Simulation summary

## orthorhombic Pca2_1 ZrO2 with Al and Sc on 6.25% and 6.25% of the cation sites and compensating V_O on 3.12% of the O sites, zero stress, single Zr28Al2Sc2O62 SQS, single domain, axis 1 ∥ long axis, axis 3 ∥ P (fluorite reference)
HSE06 results
remark: not checked against measurements; the polar phase is strongly distorted; a more distorted form of the stress-free polar phase is lower
C11: 266 GPa
C22: 374 GPa
C33: 374 GPa
C23: 123 GPa
C13: 81 GPa
C12: 109 GPa

## OH-terminated α-cristobalite SiO2(101) with 4.9 single Si-OH groups per nm², band of the Si-O stretch of O bonded to Hf and Si (mixed with the bend of OH bonded to Hf and Si; one mode per cell) at the reacting site after the step O-HfCl3* + N2H4 → O-HfCl2(NHNH2)* + HCl (earlier: HfCl4 binds at O-H and loses Cl as HCl), lateral cell size 1.6 nm²
r²SCAN+rVV10 results
remark: such values missed their lab check in r2SCAN+rVV10; the product may have lower forms
ω_harm: 1034 1/cm

## Mo (space group Im-3m), interstitial C at the 1/2⟨111⟩ edge dislocation, b = 1/2⟨111⟩, line direction ⟨112⟩, slip plane (110), defect spacing of 7.7 Å along the line
RPBE on PBEsol geometries results
remark: the same calculation in r2SCAN missed its lab check in other metals
binding energy to the dislocation (positive = attractive): 1.52 eV

## gaseous GaF3(SMe2), name: (dimethyl sulfide)trifluorogallium
binary-encounter-Bethe (BEB) theory on Hartree-Fock orbitals with an ωB97M-V threshold results
remark: not checked against measurements
peak electron-impact total ionization cross section (TICS): 13.1 Å²
electron energy at the peak of the ionisation cross section: 96 eV

## isolated neutral Na–V atom pair, lowest state found, φ defined by V(r) = (Z_1Z_2e²/4πε_0r)φ(r)
scalar-relativistic r²SCAN results
remark: not checked against measurements
screening function at an interatomic distance of 0.15 Å: 0.369
screening function at an interatomic distance of 0.2 Å: 0.281
screening function at an interatomic distance of 0.25 Å: 0.220
screening function at an interatomic distance of 0.3 Å: 0.178
screening function at an interatomic distance of 0.35 Å: 0.147
screening function at an interatomic distance of 0.4 Å: 0.119

## a bilayer of α-In2Se3 (fourfold side down) in AbBcA BcCaB stacking, sites lettered from the bottom, anions in capitals
rev-vdW-DF2 results
remark: not checked against measurements; rough, as the gap is nearly or fully closed; a layer's own planes slip at some shifts, so it may keep its form only by symmetry; sensitive to the choice of valence shells
perpendicular distance between facing atomic planes of neighbouring layers: 2.913 Å

## aqueous complexation reaction [Au(H2O)2]⁺ + I⁻ = [AuI(H2O)]⁰ + H2O
ωB97M-V/SMD//B3LYP-D4 with no outer waters results
remark: this method missed its lab check; the method's mean absolute error on like measurements is 8.1 log units
log K for binding at 25 °C: 19.1
standard Gibbs free energy change for the reaction at 25 °C: -108.9 kJ mol⁻¹

## ZrSiO4 (space group I41/amd), Zr monovacancy (V_Zr), ground-state configuration in each charge state
DD-r²SCAN results
remark: a doubtful state; not checked against measurements
E(-4/-2) - E_VBM: 2.67 eV
pressure coefficient of ε(-2/-4) − EV: 20 meV/GPa
∂(E_CBM − ε(-2/-4))/∂P: 7 meV/GPa

## the reaction AlH(CH3)2I* → AlH(CH3)2* + I* on Al-terminated γ-TiAl(110)
RPBE//rev-vdW-DF2 results
remark: an adsorbate has partly split; only an estimate, as no saddle converged
forward activation barrier from the adsorbed reactant: 0.19 eV

## aqueous Si(OSiH3)2(OH)-OSiH3 + H2O2 reaction (Si–O cleaved, etchant O–O bond preserved, SiO2 cluster model), microsolvated by 3 extra waters, 1 mol/L etchant, associative route, not the most favorable path found
r²SCAN-D4/SMD//B3LYP-D4 results
remark: this method missed its lab check
maximum Gibbs energy rise from the reactants or any minimum to a later transition state at 25 °C: 81.0 kJ mol⁻¹

## gaseous NiCpCl
ωB97X-D3(BJ) results
μ_tot: 4.03 D

## electron-impact fragmentation of C2F3Cl gas into the positive ion CFCl⁺ and the negative ion CF2⁻, parent molecule: chlorotrifluoroethylene
CCSD(T)//ωB97X-D3(BJ) results
remark: not checked against measurements
thermochemical threshold Eth(0 K): 13.47 eV

## adsorbate-free W(110), surface W atom (bonded to H and 10 W, and to C of the adsorbate; 0.1 Å above the adsorbate-free surface's top heavy atom; one of 4 alike) beside intact adsorbed RuCp2, coverage 0.88 × 10¹⁴ cm⁻²
RPBE ΔSCF on r²SCAN+rVV10 geometries results
remark: its lab check passed, but had no case like this; partly dissociated, with a bond stretched by over 18%
W 4f7/2 BE (vs. EF, one-point calibration to experiment): 31.29 eV
W 4f7/2 binding energy shift relative to the substrate peak: -0.10 eV

## reaction CoCp(CO)2* + H* → Co(CO)2* + CpH* on Si-terminated CoSi2(111)
harmonic transition-state theory on RPBE//rev-vdW-DF2 results
remark: DFT didn't follow the whole path
log10 of the forward rate constant in s⁻¹ at 200 °C, per site at unit coverages: -2.1
log10 of the forward rate constant in s⁻¹ at 300 °C, per site at unit coverages: 0.5
log10 of the forward rate constant in s⁻¹ at 400 °C, per site at unit coverages: 2.4
log10 kb (s⁻¹ per site, unit coverages) at 300 °C: -5.5

## O(2×2)/Ru(0001) surface with hcp-site O at 1/4 ML coverage, P atom (in ClP; bonded to Cl, and to O and 2 Ru of the surface) of reacted PCl3 (split into ClP (on O and Ru) and 2 × Cl (on Ru)), coverage 0.99 × 10¹⁴ cm⁻²
r²SCAN on r²SCAN+rVV10 geometries results
remark: other products may be lower
ground-state Bader charge of P: 1.43 e
Bader atomic charge q(P) in the core-hole final state, hole charge counted: 0.83 e
increase in the adsorbate's Bader electron population with the core hole (an overestimate of the charge transfer): 1.32

## Ge(111) terminated by one H atom per outermost Ge atom, reaction Ge-H* + HfCl4 → Ge-HfCl3* + HCl (ligand exchange on a hydrogen-ended surface), 1.25 nm² slab cell
HSE06-D3(BJ)//r²SCAN+rVV10 results
remark: not checked against measurements
forward reaction barrier from the adsorbed state: 1.74 eV
relative energy of the transition state (zero = separated reactants): 1.08 eV
reverse activation barrier measured from the adsorbed final state: 0.39 eV
overall reaction barrier, maximum energy rise from any state to a subsequent state, including product desorption: 1.74 eV

## otherwise H-covered Si(001)-2×1, reaction SiH2Cl2(g) → SiH2Cl* + Cl* (dissociative adsorption) at the two atoms of one dimer (bare Si and bare Si), 2.36 nm² cell
transition-state theory on HSE06-D3(BJ)//r²SCAN+rVV10 with a CCSD(T) cluster correction results
remark: r2SCAN+rVV10 missed its lab check on barriers
log₁₀ of the rate of crossing the barrier from the gas, per free site, in s⁻¹, at p = 1 Torr and T = 400 °C: 2.6
log₁₀ of the rate of crossing the barrier from the gas, per free site, in s⁻¹, at p = 1 Torr and T = 600 °C: 2.4
log₁₀ of the rate of crossing the barrier from the gas, per free site, in s⁻¹, at p = 1 Torr and T = 800 °C: 2.3
log₁₀ of the rate of crossing the barrier from the gas, per free site, in s⁻¹, at p = 1 Torr and T = 1000 °C: 2.2
log10(k/s⁻¹) from the adsorbed state at 400 °C: 10.9
log10(k/s⁻¹) from the adsorbed state at 600 °C: 11.1

## AlN(0001) with three NH2 and one NH3 per four surface Al atoms, reaction RuCpEt(CO)2 → Ru(C5H5)Et(CO)* + CO (RuCpEt(CO)2 = dicarbonyl(cyclopentadienyl)(ethyl)ruthenium), 1.00 nm² periodic slab, gas held at 10 Pa
transition-state theory on ωB97M-V//r²SCAN+rVV10 results
remark: r2SCAN+rVV10 missed its lab check on sticking probabilities; a lower path may exist; the polar slab has an unscreened field
Arrhenius activation energy at 250 °C, relative to the adsorbed state: 1.91 eV
log k (base 10, k in s⁻¹) for the surface reaction from the adsorbed state at 250 °C: -4.6
log10 of the reverse rate constant in s⁻¹ at 250 °C: 6.3
log10 of the probability of reaction per gas-surface collision at 250 °C: -16.5

## clean W(110) vs. amorphous SiO2 with 4.1 OH/nm², initial uptake of bis(diethylamino)silane after the inhibitor aniline (100 Pa; a full layer wherever it stays), under 10 Pa of precursor
transition-state theory on rev-vdW-DF2//r²SCAN+rVV10 (no better than guessing on published processes) results
remark: this method missed its lab check on sticking probabilities; first steps on ideal surfaces, not a film's selectivity; one patch of a glass that a learned potential made; the reference surface relaxed to a lower form; the slab has a lower form; this approach missed its lab check on selectivity; uptake on W(110) may be too high
decadic logarithm of the uptake rate ratio r(W(110))/r(SiO2) at 150 °C: 0.4
decadic logarithm of the uptake rate ratio r(W(110))/r(SiO2) at 250 °C: 1.7
decadic logarithm of the uptake rate ratio r(W(110))/r(SiO2) at 350 °C: 2.7

## Langmuir–Hinshelwood reaction between Si2H6* and I* giving SiH3SiH2* and HI* on Si-terminated TiSi(210) (axis convention b < c < a)
rev-vdW-DF2 results
remark: this method missed its lab check; an adsorbate has partly split; the barrier may be far too high, as the path may not begin at the reactant's lowest pose; only an estimate, as no saddle converged
activation energy Ea (reference: reactants adsorbed separately): 2.04 eV

## amorphous InGaZnO4 of low density (4.75 g/cm³), In atom (with a share of the trapped electrons; neighbours O at 2.11, 2.12 and 2.21 Å; nearest metal Zn at 2.64 Å; 1.87 Å from the defect) at an O vacancy (charge 0; the missing O was bonded to 2 In and 1 Zn; nearest metals Zn at 1.6 Å, In at 1.9 Å, In at 2.5 Å, Ga at 3.0 Å and Ga at 3.5 Å)
LAK ΔSCF on r²SCAN geometries results
remark: not checked against measurements; a learned potential made the glass
In 3d XPS binding energy shift vs. the mean over In atoms in the defect-free film: -0.14 eV

## OH-terminated amorphous HfO2 (6.7 OH nm⁻²), methoxo(methyl)bis(methylcyclopentadienyl)hafnium adsorbed on a full inhibitor layer of trimethoxy(propyl)silane (bound by Si(nPr)(OMe)3 + H* → SiC5H13O2* + CH4O; 2.5 per nm²), lateral cell area: 1.19 nm²
transition-state theory on rev-vdW-DF2//r²SCAN+rVV10 results
remark: not checked against measurements; one patch of a glass that a learned potential made; with estimated vibrations
Arrhenius activation energy of molecular desorption at 250 °C: 0.61 eV
log10 of the molecular desorption rate constant in s⁻¹ at 150 °C: 11.5
log10 of the molecular desorption rate constant in s⁻¹ at 250 °C: 12.9

## dissociation of adsorbed CH2CH into C2H2* and H* on Si-terminated C54 TiSi2(111)
rev-vdW-DF2 results
remark: this method missed its lab check
forward activation barrier from the adsorbed reactant: 0.66 eV

## β-Si3N4(0001) surface with 6.0 NH2/nm² and 6.0 NH/nm², reaction N-WCl4* + NH3 → N-WCl3(NH2)* + HCl (co-reactant's ligand exchange; following N-H* + WCl5 → N-WCl4* + HCl; the grafted W is bonded to one N of the surface; one surface proton has also moved), 1.50 nm² slab cell
HSE06-D3(BJ)//r²SCAN+rVV10 results
remark: not checked against measurements
precursor-state adsorption energy before reaction (negative = bound): -0.92 eV
energy of the separated products relative to the separated reactants: 0.76 eV
energy of the separated products relative to the separated reactants, at the best site found: 0.62 eV
ΔE_rxn from the separated reactants to the adsorbed products, prior to desorption: 0.07 eV
ΔE_des of the gaseous product: 0.69 eV

## gas-phase dissociative ionization e⁻ + SiH3(OiPr) → SiH2(OiPr) + H⁺ + 2 e⁻
ωB97M-V//ωB97X-D3(BJ) results
remark: not checked against measurements
thermochemical threshold Eth(0 K): 17.38 eV

## Hf2Al (space group I4/mcm), r2SCAN structure
r²SCAN with spin–orbit coupling + Boltzmann transport with a constant relaxation time results
remark: the same calculation in r2SCAN missed its lab check on Hall coefficients for a constant mean free path; so anisotropic that a polycrystal's value can lie far from the mean
initial slope dρ_H/dB of the ordinary Hall resistivity for B ∥ a at 295 K (negative if electron-like): 1.75 ×10⁻¹⁰ m³/C
ordinary weak-field Hall coefficient at 295 K with the field along the c axis (negative for electron-like carriers): 6.36 ×10⁻¹⁰ m³/C
ordinary Hall effect (OHE) coefficient averaged over orientations at 295 K (weak field, negative for electrons): 3.29 ×10⁻¹⁰ m³/C

## the reaction HCOO* → HCO* + O* on Co(0001)
optB88-vdW//rev-vdW-DF2 results
remark: not checked against measurements
ΔE_rxn (species adsorbed separately): 0.22 eV

## amorphous Si36N22C28H54 (SiCN:H, [H] = 39 at.%), reaction Si-N + H2S → Si-SH + H-N of one molecule with one Si-N bond, at one 1.77 Å bond picked for a low transition state, with the attacked Si bonded to 2 N and 2 C, and the leaving N to 1 H and 2 Si at angles of 116° and 118° to the bond, in the product
r²SCAN+rVV10 results
remark: the glass is a bond-switching model; the attacked bond doesn't fully break
attacked-Si Bader charge: 2.80 e
q_Bader(leaving N): -1.64 e
QTAIM charge of the molecule's S atom: -0.59 e
q_Bader(transferred H): 0.44 e

## Si dangling bond with mixed back-bonding (two O, one Si) near SiO2-covered Si(001), model 2, 0.9 Å into the amorphous SiO2 from interface 1, total charge 0, reaction: Si-H + HF → Si-F + H2
RPBE results
remark: one path at one site in one model; the reactants have a lower arrangement; not checked against measurements
E(initial) w.r.t. isolated passivated site (q = 0) + gas-phase HF: 0.34 eV

## hydroxyl-terminated cubic bixbyite Y2O3(111) carrying 3.1 bridging OH groups per nm², after 0.5 OH groups per nm² were each replaced by one Cl, reaction OH(surface) + 1/2 Cl2(g) → Cl(surface) + 1/2 O2(g) + 1/2 H2(g), lateral cell area of 1.94 nm²
RPBE//r²SCAN+rVV10 results
remark: not checked against measurements
mean energy of reaction for building up this coverage from zero: 0.53 eV

## ScAl7N8 (space group Cm), Mo on Sc's site, an ordered alloy
r²SCAN with HSE06 band edges results
remark: such peaks were too low in GaN
peak emission energy Eem for electron capture at charge +2 (if radiative): 2.57 eV

## monoclinic Ga2O3, Ag atom occupying a Ga lattice site (Ag_Ga), Ga site, CN = 6 (O), d_avg = 2.00 Å, M = 1 μB (q = +1), 2 μB (q = 0)
HISS results
remark: such values missed their lab check
classical (Franck-Condon) emission energy for radiative electron capture at charge +1: 2.84 eV
vertical photoionisation energy for electron release from charge state 0: 5.04 eV